DFT results

Calculations on Ge2SnS2Te (P3m1) with PET-MAD-S 1.6 (machine-learned potential) yield an average volume per atom of 25.2 Å³ per atom.